{"formula": "LaBiRuAlO6", "sg": "R3", "case": "at 3 GPa", "xc": "r2SCAN+D3(BJ)", "electronic density of states near the Fermi level (within about 0.2 eV) [states/eV per atom]": 0.400, "spin polarization near the Fermi level [%]": -99.88, "highest spin magnetic moment among all atomic sites [Bohr magnetons]": 0.645}
{"formula": "MnFe2Si", "sg": "Fm-3m", "case": "sheared by +1.2% between the [110] and [001] axes", "xc": "hybrid DFT (HSE06)", "remark": "doubtful: the cells may be in different spin or electronic states, so their differences needn't come from the stated change", "electronic density of states near the Fermi level (within about 0.2 eV) [states/eV per atom]": 0.383, "spin polarization near the Fermi level [%]": -32.72, "highest spin magnetic moment among all atomic sites [Bohr magnetons]": 3.728, "E_strain [meV per atom]": -74.61, "σ_shear [GPa]": -6.375}
{"formula": "LaNiAl", "sg": "C2/m", "xc": "DFT (LDA)", "electronic density of states near the Fermi level (within about 0.2 eV) [states/eV per atom]": 0.523}
{"formula": "TiAs", "sg": "P63/mmc", "xc": "LAK", "electronic density of states near the Fermi level (within about 0.2 eV) [states/eV per atom]": 0.467}